First-principles data

formula, case, functional, remark, result
amorphous In-Zn oxide (In:Zn = 2:1), "O atom (neighbours Zn at 1.89 Å (which has 4 O), In at 2.16 Å (6 O), In at 2.21 Å (6 O)), defect-free, quenched sample 6, 1 eV broadening, energy scale calibrated to ZnO's measured peak", r2SCAN with a full core hole, not checked against measurements; a learned potential made the glass, peak cross-section of the O K-edge absorption (1st of 3 peaks) 1.07 Mb; peak cross-section of the O K-edge absorption (2nd of 3 peaks) 0.56 Mb; peak cross-section of the O K-edge absorption (3rd of 3 peaks) 0.59 Mb
amorphous gallium zinc oxide with an atomic Ga:Zn ratio of 2:1, "O atom (neighbours Ga at 1.84 Å (which has 4 O), Ga at 1.86 Å (4 O), Zn at 1.96 Å (4 O)), defect-free, melt-quenched sample 5, broadened by 1 eV, energy scale aligned to the experimental peak of ZnO", r2SCAN with a full core hole, not checked against measurements; a learned potential made the glass, peak cross-section of the O K-edge absorption (1st of 2 peaks) 1.04 Mb; peak cross-section of the O K-edge absorption (2nd of 2 peaks) 1.12 Mb
amorphous gallium zinc oxide with an atomic Ga:Zn ratio of 5:1, "O atom (neighbours Ga at 1.81 Å (which has 4 O), Ga at 1.92 Å (5 O), Zn at 2.02 Å (4 O)), defect-free, melt-quenched sample 5, broadened by 1 eV, energy scale aligned to the experimental peak of ZnO", LAK with a full core hole on r2SCAN geometries, not checked against measurements; a learned potential made the glass, peak cross-section of the O K-edge absorption (1st of 3 peaks) 0.92 Mb; peak cross-section of the O K-edge absorption (2nd of 3 peaks) 0.88 Mb; peak cross-section of the O K-edge absorption (3rd of 3 peaks) 0.41 Mb
amorphous gallium zinc oxide with an atomic Ga:Zn ratio of 1:1, "O atom (neighbours Ga at 1.81 Å (which has 4 O), Ga at 1.82 Å (4 O), Zn at 2.03 Å (5 O)), defect-free, melt-quenched sample 5, broadened by 1 eV, energy scale aligned to the experimental peak of ZnO", r2SCAN with a full core hole, not checked against measurements; a learned potential made the glass, peak cross-section of the O K-edge absorption (the only peak) 1.10 Mb
non-crystalline In–Ga–Zn oxide with [In]:[Ga]:[Zn] = 5:1:6, "O atom (neighbours Ga at 2.00 Å (which has 5 O), Zn at 2.01 Å (4 O), In at 2.06 Å (4 O), Zn at 2.06 Å (4 O); 1.72 Å from the defect) at an O vacancy (charge +2; the missing O was bonded to 2 In and 2 Zn; nearest metals Zn at 2.2 Å, In at 2.2 Å, Zn at 2.6 Å, In at 2.6 Å and Ga at 3.3 Å), 1 eV smearing, energy calibration from the experimental ZnO peak position", r2SCAN with half a core hole, not checked against measurements; a learned potential made the glass, peak cross-section of the O K-edge absorption (1st of 2 peaks) 1.36 Mb; peak cross-section of the O K-edge absorption (2nd of 2 peaks) 0.52 Mb
amorphous indium zinc oxide with an atomic In:Zn ratio of 1:3, "mean spectrum of 56 random O atoms, undefected, smeared by 1 eV, with the energy correction that puts the ZnO peak at its measured position", r2SCAN with a full core hole, not checked against measurements; a learned potential made the glass, peak cross-section of the O K-edge absorption (the only peak) 0.94 Mb
In₂O₃ in the amorphous phase, "O atom (neighbours In at 2.03 Å (which has 5 O), In at 2.06 Å (6 O), In at 2.12 Å (6 O)), defect-free, melt-quenched sample 6, broadened by 1 eV, energy scale aligned to the experimental peak of ZnO", r2SCAN with half a core hole, not checked against measurements; a learned potential made the glass, peak cross-section of the O K-edge absorption (1st of 4 peaks) 0.86 Mb; peak cross-section of the O K-edge absorption (2nd of 4 peaks) 0.74 Mb; peak cross-section of the O K-edge absorption (3rd of 4 peaks) 0.73 Mb; peak cross-section of the O K-edge absorption (4th of 4 peaks) 0.77 Mb
amorphous indium gallium oxide with an atomic In:Ga ratio of 2:1, "O atom (neighbours Ga at 1.90 Å (which has 5 O), Ga at 1.91 Å (4 O), In at 2.25 Å (6 O), In at 2.43 Å (6 O); 3.97 Å from the defect) at an O vacancy (charge +2; the missing O was bonded to 1 In and 2 Ga; nearest metals Ga at 2.1 Å, In at 2.4 Å, Ga at 2.6 Å, In at 3.3 Å and In at 3.3 Å), 1 eV smearing, energy calibration from the experimental ZnO peak position", r2SCAN with a full core hole, not checked against measurements; a learned potential made the glass, peak cross-section of the O K-edge absorption (1st of 3 peaks) 1.01 Mb; peak cross-section of the O K-edge absorption (2nd of 3 peaks) 0.98 Mb; peak cross-section of the O K-edge absorption (3rd of 3 peaks) 0.38 Mb
amorphous indium zinc oxide with an atomic In:Zn ratio of 5:1, "O atom (neighbours In at 2.11 Å (which has 6 O), Zn at 2.14 Å (5 O), In at 2.15 Å (5 O), In at 2.20 Å (6 O)), defect-free, melt-quenched sample 4, broadened by 1 eV, energy scale aligned to the experimental peak of ZnO", r2SCAN with a full core hole, not checked against measurements; a learned potential made the glass, peak cross-section of the O K-edge absorption (1st of 2 peaks) 1.05 Mb; peak cross-section of the O K-edge absorption (2nd of 2 peaks) 0.79 Mb
non-crystalline In–Ga–Zn oxide with [In]:[Ga]:[Zn] = 5:1:3, "O atom (neighbours Ga at 2.00 Å (which has 6 O), In at 2.14 Å (6 O), In at 2.19 Å (6 O), In at 2.25 Å (5 O)), defect-free, melt-quenched sample 6, broadened by 1 eV, energy scale aligned to the experimental peak of ZnO", r2SCAN with a full core hole, not checked against measurements; a learned potential made the glass, peak cross-section of the O K-edge absorption (1st of 3 peaks) 0.99 Mb; peak cross-section of the O K-edge absorption (2nd of 3 peaks) 0.69 Mb; peak cross-section of the O K-edge absorption (3rd of 3 peaks) 0.84 Mb
amorphous Ga-Zn oxide (Ga:Zn = 1:5), "O atom (of a hydroxyl; neighbours Zn at 2.02 Å (which has 4 O), Zn at 2.11 Å (5 O), Zn at 2.12 Å (4 O); H at 0.968 Å; 0.97 Å from the defect) at interstitial H (charge +1; as a hydroxyl; nearest metals Zn at 2.3 Å, Zn at 2.4 Å, Zn at 2.5 Å, Zn at 2.7 Å and Zn at 2.7 Å), 1 eV broadening, energy scale calibrated to ZnO's measured peak", r2SCAN with half a core hole, not checked against measurements; a learned potential made the glass; includes a lasting rearrangement of the glass, peak cross-section of the O K-edge absorption (1st of 2 peaks) 1.13 Mb; peak cross-section of the O K-edge absorption (2nd of 2 peaks) 0.89 Mb
non-crystalline In–Ga–Zn oxide with [In]:[Ga]:[Zn] = 1:2:1, "O atom (neighbours Ga at 1.87 Å (which has 4 O), Zn at 1.92 Å (4 O), Zn at 1.97 Å (4 O), Zn at 2.06 Å (4 O)), defect-free, melt-quenched sample 7, broadened by 1 eV, energy scale aligned to the experimental peak of ZnO", r2SCAN with half a core hole, not checked against measurements; a learned potential made the glass, peak cross-section of the O K-edge absorption (1st of 2 peaks) 1.38 Mb; peak cross-section of the O K-edge absorption (2nd of 2 peaks) 1.34 Mb
amorphous gallium zinc oxide with an atomic Ga:Zn ratio of 1:2, "O atom (neighbours Zn at 1.86 Å (which has 4 O), Zn at 1.88 Å (4 O), Zn at 1.91 Å (4 O)), defect-free, melt-quenched sample 5, broadened by 1 eV, energy scale aligned to the experimental peak of ZnO", r2SCAN with a full core hole, not checked against measurements; a learned potential made the glass, peak cross-section of the O K-edge absorption (1st of 5 peaks) 0.96 Mb; peak cross-section of the O K-edge absorption (2nd of 5 peaks) 0.92 Mb; peak cross-section of the O K-edge absorption (3rd of 5 peaks) 0.57 Mb; peak cross-section of the O K-edge absorption (4th of 5 peaks) 0.44 Mb; peak cross-section of the O K-edge absorption (5th of 5 peaks) 0.45 Mb
non-crystalline In–Ga–Zn oxide with [In]:[Ga]:[Zn] = 4:1:1, "O atom (neighbours In at 2.03 Å (which has 5 O), In at 2.11 Å (5 O), In at 2.19 Å (4 O); 2.59 Å from the defect) at an O vacancy (charge +2; the missing O was bonded to 3 In; nearest metals In at 2.3 Å, In at 2.5 Å, In at 2.8 Å, In at 3.0 Å and In at 3.1 Å), 1 eV smearing, energy calibration from the experimental ZnO peak position", LAK with a full core hole on r2SCAN geometries, not checked against measurements; a learned potential made the glass, peak cross-section of the O K-edge absorption (1st of 3 peaks) 0.86 Mb; peak cross-section of the O K-edge absorption (2nd of 3 peaks) 0.70 Mb; peak cross-section of the O K-edge absorption (3rd of 3 peaks) 0.43 Mb
non-crystalline In–Ga–Zn oxide with [In]:[Ga]:[Zn] = 3:2:1, "O atom (neighbours Zn at 1.95 Å (which has 5 O), In at 2.15 Å (5 O), In at 2.17 Å (5 O), In at 2.22 Å (6 O)), defect-free, melt-quenched sample 8, broadened by 1 eV, energy scale aligned to the experimental peak of ZnO", r2SCAN with a full core hole, not checked against measurements; a learned potential made the glass, peak cross-section of the O K-edge absorption (1st of 2 peaks) 1.11 Mb; peak cross-section of the O K-edge absorption (2nd of 2 peaks) 0.96 Mb
amorphous indium gallium oxide with an atomic In:Ga ratio of 3:1, "O atom (neighbours Ga at 1.93 Å (which has 6 O), Ga at 1.98 Å (5 O), In at 2.24 Å (6 O), In at 2.27 Å (6 O)), defect-free, melt-quenched sample 8, broadened by 1 eV, energy scale aligned to the experimental peak of ZnO", LAK with a full core hole on r2SCAN geometries, not checked against measurements; a learned potential made the glass, peak cross-section of the O K-edge absorption (1st of 3 peaks) 1.08 Mb; peak cross-section of the O K-edge absorption (2nd of 3 peaks) 0.76 Mb; peak cross-section of the O K-edge absorption (3rd of 3 peaks) 0.80 Mb
amorphous InGaZnO4 (cooled at 3 K/ps), "O atom (neighbours Ga at 1.86 Å (which has 4 O), In at 2.08 Å (5 O), In at 2.17 Å (6 O)), defect-free, quenched sample 8, 1 eV broadening, energy scale calibrated to ZnO's measured peak", LAK with a full core hole on r2SCAN geometries, not checked against measurements; a learned potential made the glass, peak cross-section of the O K-edge absorption (1st of 2 peaks) 0.95 Mb; peak cross-section of the O K-edge absorption (2nd of 2 peaks) 1.04 Mb
non-crystalline In–Ga–Zn oxide with [In]:[Ga]:[Zn] = 2:1:3, "O atom (neighbours Ga at 1.89 Å (which has 5 O), Zn at 1.96 Å (4 O), Zn at 2.02 Å (4 O)), defect-free, melt-quenched sample 1, broadened by 1 eV, energy scale aligned to the experimental peak of ZnO", r2SCAN with a full core hole, not checked against measurements; a learned potential made the glass, peak cross-section of the O K-edge absorption (1st of 2 peaks) 1.24 Mb; peak cross-section of the O K-edge absorption (2nd of 2 peaks) 0.41 Mb
non-crystalline In–Ga–Zn oxide with [In]:[Ga]:[Zn] = 2:3:1, "O atom (neighbours Ga at 1.86 Å (which has 4 O), Zn at 2.15 Å (5 O), In at 2.19 Å (5 O), In at 2.23 Å (6 O); 3.33 Å from the defect) at an O vacancy (charge 0; the missing O was bonded to 2 In and 2 Ga; nearest metals Ga at 1.7 Å, In at 1.9 Å, Ga at 2.6 Å, In at 2.7 Å and Ga at 3.6 Å), 1 eV smearing, energy calibration from the experimental ZnO peak position", r2SCAN with half a core hole, not checked against measurements; a learned potential made the glass, peak cross-section of the O K-edge absorption (1st of 3 peaks) 1.12 Mb; peak cross-section of the O K-edge absorption (2nd of 3 peaks) 0.78 Mb; peak cross-section of the O K-edge absorption (3rd of 3 peaks) 0.47 Mb
amorphous In-Ga oxide (In:Ga = 1:2), "O atom (neighbours Ga at 1.81 Å (which has 4 O), Ga at 1.90 Å (5 O), In at 2.08 Å (5 O)), defect-free, quenched sample 8, 1 eV broadening, energy scale calibrated to ZnO's measured peak", LAK with a full core hole on r2SCAN geometries, not checked against measurements; a learned potential made the glass, peak cross-section of the O K-edge absorption (1st of 3 peaks) 1.13 Mb; peak cross-section of the O K-edge absorption (2nd of 3 peaks) 0.92 Mb; peak cross-section of the O K-edge absorption (3rd of 3 peaks) 0.63 Mb
amorphous In-Ga-Zn oxide (In:Ga:Zn = 1:1:2), "O atom (neighbours Ga at 1.85 Å (which has 4 O), Zn at 1.90 Å (4 O), Ga at 1.93 Å (3 O); 3.07 Å from the defect) at an O vacancy (charge 0; the missing O was bonded to 1 Ga and 2 Zn; nearest metals Zn at 1.6 Å, Ga at 1.6 Å, Zn at 2.1 Å, Zn at 3.3 Å and Ga at 3.3 Å), 1 eV broadening, energy scale calibrated to ZnO's measured peak", r2SCAN with a full core hole, not checked against measurements; a learned potential made the glass; includes a lasting rearrangement of the glass, peak cross-section of the O K-edge absorption (1st of 2 peaks) 1.14 Mb; peak cross-section of the O K-edge absorption (2nd of 2 peaks) 0.86 Mb
non-crystalline In–Ga–Zn oxide with [In]:[Ga]:[Zn] = 2:1:2, "O atom (neighbours In at 2.07 Å (which has 5 O), In at 2.08 Å (5 O), In at 2.09 Å (5 O)), defect-free, melt-quenched sample 5, broadened by 1 eV, energy scale aligned to the experimental peak of ZnO", r2SCAN with a full core hole, not checked against measurements; a learned potential made the glass, peak cross-section of the O K-edge absorption (1st of 3 peaks) 1.01 Mb; peak cross-section of the O K-edge absorption (2nd of 3 peaks) 0.73 Mb; peak cross-section of the O K-edge absorption (3rd of 3 peaks) 0.54 Mb
amorphous indium gallium oxide with an atomic In:Ga ratio of 1:1, "O atom (neighbours Ga at 1.89 Å (which has 4 O), Ga at 1.93 Å (4 O), Ga at 1.94 Å (4 O); 2.34 Å from the defect) at an O vacancy (charge 0; the missing O was bonded to 2 In and 2 Ga; nearest metals In at 2.0 Å, Ga at 2.0 Å, Ga at 2.4 Å, In at 2.9 Å and In at 3.4 Å), 1 eV smearing, energy calibration from the experimental ZnO peak position", r2SCAN with a full core hole, not checked against measurements; a learned potential made the glass, peak cross-section of the O K-edge absorption (1st of 3 peaks) 1.21 Mb; peak cross-section of the O K-edge absorption (2nd of 3 peaks) 0.81 Mb; peak cross-section of the O K-edge absorption (3rd of 3 peaks) 0.45 Mb
non-crystalline In–Ga–Zn oxide with [In]:[Ga]:[Zn] = 3:1:1, "O atom (neighbours Zn at 1.98 Å (which has 5 O), Zn at 2.08 Å (6 O), In at 2.14 Å (5 O), In at 2.18 Å (5 O)), defect-free, melt-quenched sample 8, broadened by 1 eV, energy scale aligned to the experimental peak of ZnO", r2SCAN with half a core hole, not checked against measurements; a learned potential made the glass, peak cross-section of the O K-edge absorption (1st of 4 peaks) 0.81 Mb; peak cross-section of the O K-edge absorption (2nd of 4 peaks) 0.98 Mb; peak cross-section of the O K-edge absorption (3rd of 4 peaks) 0.69 Mb; peak cross-section of the O K-edge absorption (4th of 4 peaks) 0.41 Mb
non-crystalline In–Ga–Zn oxide with [In]:[Ga]:[Zn] = 1:3:2, "O atom (neighbours Ga at 1.86 Å (which has 4 O), Ga at 2.04 Å (5 O), Zn at 2.14 Å (5 O), In at 2.41 Å (6 O); 2.33 Å from the defect) at an O vacancy (charge +2; the missing O was bonded to 2 Ga and 1 Zn; nearest metals Ga at 2.0 Å, Zn at 2.2 Å, Ga at 2.2 Å, Ga at 2.9 Å and Ga at 2.9 Å), 1 eV smearing, energy calibration from the experimental ZnO peak position", LAK with a full core hole on r2SCAN geometries, not checked against measurements; a learned potential made the glass, peak cross-section of the O K-edge absorption (1st of 2 peaks) 1.22 Mb; peak cross-section of the O K-edge absorption (2nd of 2 peaks) 0.68 Mb
amorphous In-Zn oxide (In:Zn = 1:1), "O atom (of a hydroxyl; neighbours In at 2.13 Å (which has 6 O), In at 2.24 Å (6 O); H at 0.975 Å; 0.98 Å from the defect) at interstitial H (charge +1; as a hydroxyl; nearest metals In at 2.6 Å, In at 2.6 Å, In at 2.8 Å, Zn at 2.9 Å and Zn at 3.1 Å), 1 eV broadening, energy scale calibrated to ZnO's measured peak", r2SCAN with half a core hole, not checked against measurements; a learned potential made the glass, peak cross-section of the O K-edge absorption (1st of 3 peaks) 0.65 Mb; peak cross-section of the O K-edge absorption (2nd of 3 peaks) 1.36 Mb; peak cross-section of the O K-edge absorption (3rd of 3 peaks) 0.40 Mb
amorphous In-Ga oxide (In:Ga = 1:5), "O atom (neighbours Ga at 1.98 Å (which has 5 O), Ga at 1.99 Å (5 O), In at 2.08 Å (4 O)), defect-free, quenched sample 7, 1 eV broadening, energy scale calibrated to ZnO's measured peak", LAK with a full core hole on r2SCAN geometries, not checked against measurements; a learned potential made the glass, peak cross-section of the O K-edge absorption (1st of 4 peaks) 0.27 Mb; peak cross-section of the O K-edge absorption (2nd of 4 peaks) 1.02 Mb; peak cross-section of the O K-edge absorption (3rd of 4 peaks) 0.78 Mb; peak cross-section of the O K-edge absorption (4th of 4 peaks) 0.78 Mb
amorphous indium zinc oxide with an atomic In:Zn ratio of 1:5, "O atom (neighbours Zn at 1.87 Å (which has 4 O), Zn at 1.89 Å (4 O), Zn at 1.89 Å (4 O)), quenched sample #1, defects: none, rearranged to lower energy, broadening: 1 eV, energy calibration: measured ZnO peak", r2SCAN with half a core hole, not checked against measurements; a learned potential made the glass, peak cross-section of the O K-edge absorption (1st of 4 peaks) 0.97 Mb; peak cross-section of the O K-edge absorption (2nd of 4 peaks) 0.87 Mb; peak cross-section of the O K-edge absorption (3rd of 4 peaks) 0.55 Mb; peak cross-section of the O K-edge absorption (4th of 4 peaks) 0.61 Mb
non-crystalline In–Ga–Zn oxide with [In]:[Ga]:[Zn] = 2:1:1, "O atom (neighbours Ga at 1.88 Å (which has 4 O), In at 2.12 Å (5 O), In at 2.24 Å (6 O), In at 2.65 Å (6 O)), defect-free, melt-quenched sample 6, broadened by 1 eV, energy scale aligned to the experimental peak of ZnO", r2SCAN with a full core hole, not checked against measurements; a learned potential made the glass, peak cross-section of the O K-edge absorption (1st of 4 peaks) 1.07 Mb; peak cross-section of the O K-edge absorption (2nd of 4 peaks) 0.96 Mb; peak cross-section of the O K-edge absorption (3rd of 4 peaks) 0.35 Mb; peak cross-section of the O K-edge absorption (4th of 4 peaks) 0.41 Mb